Simulation summary

TiVGe$_{2}$ (space group Pmmm)
functional: PET-MAD-S 1.6 (machine-learned potential)
energy of formation: -0.27 eV/atom

YAl$_{3}$N$_{4}$ (space group P$\bar{4}$3m)
functional: SevenNet-l3i5 (machine-learned potential)
energy of formation: -1.24 eV/atom

NaZn2Al2 (space group I4/mmm)
functional: PET-OMat-S (machine-learned potential)
energy of formation: 0.06 eV/atom

SiC (silicon carbide) (space group P6$_{3}$/mmc)
functional: MACE-MPA-0 (machine-learned potential)
energy of formation: 0.62 eV/atom
measured: SiC (phase not stated): formation enthalpy -65.3 kJ/mol (298 K, marked uncertain)